Computed values

## Ag3Cs3P2 in R-3m
PBEsol+D3 results
calculated minimum direct band gap: 1.506 eV